Calculated properties

With HSE, we obtain for SnSi7 (Amm2) a theoretical band gap of 0.74 eV.

With GFN1-xTB (tight binding), we obtain for GeSi3 (Pmn21) a lowest Γ-point phonon frequency excluding acoustic modes (imaginary reported as negative) of 82.30 cm-1.

Calculations on ZnSiSb2 (I-42d) with GGA-PBE yield a volume of 28.4 Å^3/atom.

Calculations on LuScO3 (I4/mcm) (lattice fixed to that of BiScO3) with r²SCAN yield a theoretical band gap of 2.99 eV.

With GGA-PBEsol, we obtain for Na4Mn4PAs3 (P4mm) a ΔH_f of -0.39 eV/atom.

Calculations on MgZnSSe (R3m) with GGA-PBEsol yield a ΔH_f of -0.93 eV/atom.

With GGA-PBEsol, we obtain for Ba2ZrPbO6 (P4/mmm) a theoretical minimum direct energy gap of 0.882 eV.

With DFT-LDA, we obtain for α-NiS (P63/mmc) a lowest Γ-point phonon frequency excluding acoustic modes (imaginary reported as negative) of 101.5 cm-1.

Calculations on ZrAlN2 (P-3m1) with GGA-PBE yield a volume of 10.6 Å^3/atom.

With GGA-PBE, we obtain for Na2NiSn3 (P63/mmc) a maximum atom-resolved spin moment of 0.000 μ_B.

Calculations on Mg3HgTe4 (R3m) (on the lattice of Cd3HgTe4) with rev-vdW-DF2 yield a theoretical minimum direct energy gap of 0.558 eV.

With r2SCAN+rVV10, we obtain for Ni3SO6 (R3) (+1.5% isotropic strain within the (0001) plane) (remark: not the ground state) a net spin moment of 0.60 μB/atom.